DFT results

B$_{2}$NSb, freestanding sheet, biaxial strain ε$_{∥}$ = +1.5% by PBE0@PBE -> computed electronic band gap 1.63 eV
Sr2ZrPdO6 in Fm-3m by DFT-PBEsol -> heat of formation -2.45 eV atom⁻¹
FeMnCo$_{2}$Pt$_{8}$ in P-31m, no. 162 by DFT-r2SCAN -> heat of formation -0.20 eV atom⁻¹
CoPt$_{2}$Ni$_{5}$ in I4/mmm, no. 139, -1.5% strain applied along the [001] axis by PET-OMat-S (machine-learned potential) -> average volume per atom 12.1 Å³ per atom
Pb$_{2}$CdCl$_{6}$ in P-31m, no. 162 by rev-vdW-DF2 -> hole effective mass (harmonic mean over directions) 1.001 mₑ
Co3Ge2 in R-3m by DFT-PBEsol -> DOS near E$_{F}$ (about ±0.2 eV) 1.065 states/eV per atom, spin polarisation of the electronic states near the Fermi level -39.92 %, maximum local spin moment 0.302 μB
CAsF5N2OS2 in P2_1/c, no. 14 by r2SCAN+D3(BJ) -> electron effective mass 5.21 mₑ
TaPt2Se3Te3 in P3m1 by DFT-HSE06 (remark: doubtful: it includes the strain energy of another functional's geometry) -> heat of formation -0.49 eV atom⁻¹
Sc$_{2}$Au in I4/mmm, no. 139 by AM05 -> DOS near E$_{F}$ (about ±0.2 eV) 1.833 states/eV per atom, mean Fermi velocity ⟨v$_{F}$⟩ 2.127 10⁵ m/s
ZnSn$_{2}$O$_{5}$ in C2/c, no. 15, at the lattice parameters of ZnGe$_{2}$O$_{5}$ by evGW0@PBEsol -> computed electronic band gap 3.78 eV
RbMgCuTe$_{2}$ in I-4m2, no. 119, +2% strain applied along the [110] axis by PET-OMAD-S (machine-learned potential) -> strain energy 0.999 meV per atom, uniaxial stress (+ tensile, − compressive) 0.532 GPa
Ag$_{2}$GeSSe$_{2}$ in Cmc2$_{1}$, no. 36 by DFT-HSE06 -> largest Ag–ligand distance in the first coordination shell 2.742 Å